DFT results

Al3Hf (I4/mmm), stoichiometric crystal, D022 structure
functional: PBEsol + transition-state theory with r²SCAN vibrations
remark: the same calculation in r2SCAN missed its lab check on diffusion in compounds; a lower path may exist
Ea(Hf, ⊥ c, 300 °C) for net transport, non-tracer: 3.62 eV
common logarithm of the basal-plane net-transport diffusivity (not the tracer value) of hafnium in cm²/s at 100 °C: -51.9
common logarithm of the basal-plane net-transport diffusivity (not the tracer value) of hafnium in cm²/s at 300 °C: -34.8
common logarithm of the basal-plane net-transport diffusivity (not the tracer value) of hafnium in cm²/s at 400 °C: -30.1